Simulation summary

lithium metathiogermanate in Cc, #9
functional: hybrid DFT (HSE06)
theoretical VBM–CBM gap: 3.65 eV

CoF6Mo in R-3, #148
functional: PET-OMat-S (machine-learned potential)
remark: not the ground state
lowest optical phonon frequency at Γ (imaginary shown as negative): 96.17 1/cm

Al2NbPt in P4/mmm, #123, -0.75% [001] uniaxial strain
functional: SevenNet-l3i5 (machine-learned potential)
volume per atom: 15.7 Å³ per atom

Sr2ZnO3 in Immm
functional: evGW0@r2SCAN
theoretical Eg (direct): 4.221 eV

Au2Br3Cl in Pm, #6, at a pressure of 2 GPa
functional: HSE06+D3(BJ)
remark: doubtful: the run may have ended in a false, metastable or unconverged electronic or spin state
theoretical VBM–CBM gap: 0.00 eV

Pb2SrTe3 in P-3m1, #164
functional: PET-MAD-S 1.6 (machine-learned potential)
lowest optical phonon frequency at Γ (imaginary shown as negative): 40.46 1/cm
directionally averaged lattice thermal conductivity κL at 300 K: 0.921 W/m-K
κL (⊥ c, 300 K): 0.915 W/m-K
c-axis lattice thermal conductivity at 300 K: 0.935 W/m-K
κl,avg (300 K, no isotope scattering): 0.923 W/m-K

CuNbNi6 in Cmmm, #65
functional: DFT (PBEsol)
electronic DOS in a window of about ±0.4 eV centered on the Fermi energy: 1.225 states/eV per atom
Voigt–Reuss–Hill shear modulus: 81.55 GPa
VRH-averaged elastic modulus E: 217.9 GPa
highest Gamma-point phonon wavenumber of the calculated cell: 278.9 1/cm
excess enthalpy over a mechanical mixture of I4/mmm NbNi3 and I4/mmm CuNi3: 43.29 meV/atom
Poisson's ratio (Voigt–Reuss–Hill average): 0.336

LaAg2Al3 in P6/mmm
functional: DFT (r2SCAN)
ΔEf: -0.42 eV/atom

stannite copper zinc germanium selenide in I-42m, #121
functional: BEEF-vdW
remark: without LO-TO splitting
top zone-centre optical mode: 246 1/cm

Cu4MgSc in F-43m, #216, +1% [111] uniaxial strain
functional: DFT (r2SCAN)
lowest optical phonon frequency at Γ (imaginary shown as negative): 118.2 1/cm

Ga2SeSi in I-42d, #122
functional: LDA (VWN)
theoretical VBM–CBM gap: 0.81 eV

AsCu4Mg4P3 in I4mm, #107
functional: hybrid DFT (HSE06)
me*: 0.42 m₀